Simulation summary

formula, functional, "shortest Rh-Si distance (adsorbate Rh, surface Si) [angstrom]", shortest adsorbate-surface Rh-Rh bond length [angstrom], "shortest C-Rh distance (adsorbate C, surface Rh) [angstrom]", "shortest Cl-Si distance (adsorbate Cl, surface Si) [angstrom]", maximum Rh-C bond length within the adsorbate [angstrom], maximum C-O bond length within the adsorbate [angstrom]
RhCl(CO)₂ adsorbate on Si-terminated RhSi(011) with the MnP structure (lattice axes b < a < c), rev-vdW-DF2, 2.34, 2.67, 2.09, 2.19, 2.00, 1.18